First-principles data

Crystal	Symmetry	Method	Result	lab value
lanthanum monosilicide	No. 63	DFT-PBEsol	energy of formation -0.79 eV/atom	LaSi (Pnma): formation enthalpy = -130 kJ/mol (298 K)
MgSbF5(10-2)	No. 14	r2SCAN+rVV10	surface energy 0.43 J/m2	-
Zn3BeSe4	No. 215	hybrid DFT (HSE06)	volume 21.5 Å³/atom	-
SrGa4(110)	No. 139	DFT (r2SCAN)	work function 3.65 eV	-
VNi12Ge3	No. 229	DFT (r2SCAN)	density 9.20 g/cm³; energy above competing phases 8 meV/atom; cohesive energy 4.74 eV/atom; states at Fermi level 0.36 per eV per atom	-
Zr8O7Se8S	R3	r2SCANh	net moment 0.00 μB/atom	-
Cs2K2Cd3O5	P-1	DFT (r2SCAN)	energy of formation -1.28 eV/atom	-
Bi7WAs8S24	No. 1	r2SCAN+rVV10	shear modulus 18 GPa; Young's modulus 48 GPa	-